Computed values

Compound, Symmetry, Functional, Remark, Result
orthorhombic molybdenum cobalt boride MoCo2B4, No. 71, r2SCAN + SOC, not checked against measurements, "product of bulk resistivity and electron mean free path for current along a, with constant mean free path 14.0 ×10⁻¹⁶ Ω m²; (ρ₀λ)_b, constant mean free path 11.3 ×10⁻¹⁶ Ω m²; resistivity–mean free path product for transport along c, constant-λ approximation 22.4 ×10⁻¹⁶ Ω m²; directionally averaged resistivity–mean free path product, constant-λ approximation 14.7 ×10⁻¹⁶ Ω m²"
tetragonal intermetallic Lu2Au2In, No. 127, r2SCAN, not checked against measurements; the phonons aren't converged; the lattice has imaginary phonons at 295 K in one or more functionals, "product of bulk resistivity and electron mean free path for current along a, with constant mean free path 25.8 ×10⁻¹⁶ Ω m²; resistivity–mean free path product for transport along c, constant-λ approximation 8.89 ×10⁻¹⁶ Ω m²; directionally averaged resistivity–mean free path product, constant-λ approximation 15.8 ×10⁻¹⁶ Ω m²"